a-Si<sub>3</sub>N<sub>4</sub> surface bearing 4.3 NH<sub>2</sub> groups and 4.3 NH groups per nm², reaction C6H5S* + H* → PhSH at a full inhibitor layer of benzenethiol (bound by PhSH + NH2* → C6H5S* + NH3; 3.4 per nm²), 1.16 nm² cell by transition-state theory on HSE06-D3(BJ)//r2SCAN+rVV10 (remark: r2SCAN+rVV10 missed its lab check on layers' densities and losses; its edge-sharing tetrahedra may be unusually reactive; one patch of a glass that a learned potential made; the slab has a lower form; with estimated vibrations) => Arrhenius activation energy for product desorption into the gas phase at 250 °C 0.86 eV, log10 of the desorption rate constant of the gaseous product in s⁻¹ at 250 °C 8.6
hexagonal Mo1 P1 (P-6m2), substrate-free layer, 0.8 nm thick, parallel to the (0001) plane, 5 atomic layers, both faces Mo-terminated, with 5.5 Cl atoms/nm² adsorbed in an ordered layer on the top face, 300 K, current along [1-100] by RPBE on rescaled r2SCAN geometries (remark: not checked against measurements; the adsorbed atoms are so close that they probably repel and overlap) => ballistic-limit G/W (chemical potential shift Δμ = -0.2 eV) 8.87 G₀/nm, ballistic-limit G/W (chemical potential shift Δμ = -0.1 eV) 8.03 G₀/nm, ballistic-limit G/W (chemical potential shift Δμ = +0.1 eV) 6.13 G₀/nm, ballistic-limit G/W (chemical potential shift Δμ = +0.2 eV) 6.44 G₀/nm
HF on an a-SiO<sub>2</sub> slab with surface densities of 2.1 trimethylsiloxy and 2.1 OH per nm², coverage 0.69 per nm², intact by rev-vdW-DF2//r2SCAN+rVV10 (remark: not checked against measurements; distant slab atoms move, so it may depend on the cell's size; one small patch, and a learned potential made the glass; the surface is metastable, as it has a lower form) => electronic adsorption energy ΔE<sub>ads</sub>, exothermic negative -0.52 eV
hydroxylated MgO(111), with 13.1 bridging OH per nm², band of the antisymmetric Mo-O stretch of O bonded to Mo (one mode per cell) at the reacting site after the step O-H* + MoO2Cl2 → O-MoO2Cl* + HCl, 0.9 nm² cell by GGA-PBEsol (remark: the product may have lower forms) => average length of the stretching bonds 1.710 Å